SrOsO5 (Cc)
functional: r²SCAN shifted to the HSE06 gap
n(0): 2.34
high-frequency dielectric constant ε∞: 5.47
refractive index n (λ = 589 nm): 2.52
Δn (long-wavelength limit): 0.253
refractive-index anisotropy at 589 nm: 0.319
Abbe number Vd: 9.0

Cs2Pt3NpS6 (Fmmm)
functional: r²SCAN+rVV10 shifted to the HSE06 gap
n(0): 2.58
high-frequency dielectric constant ε∞: 6.68
refractive index n (λ = 589 nm): 3.10
Δn (long-wavelength limit): 0.291
refractive-index anisotropy at 589 nm: 0.858
photon energy at which the direct absorption coefficient reaches 1 μm⁻¹: 2.12 eV

C12H10N4O2 (C2/c)
functional: r²SCAN+rVV10 shifted to the HSE06 gap
n(0): 1.78
high-frequency dielectric constant ε∞: 3.18
refractive index n (λ = 589 nm): 1.82
Δn (long-wavelength limit): 0.318
refractive-index anisotropy at 589 nm: 0.353
Abbe number Vd: 26

Rb4CeO4 (P-1)
functional: r²SCAN shifted to the HSE06 gap
n(0): 1.72
high-frequency dielectric constant ε∞: 2.96
refractive index n (λ = 589 nm): 1.77
Δn (long-wavelength limit): 0.022
refractive-index anisotropy at 589 nm: 0.025
Abbe number Vd: 18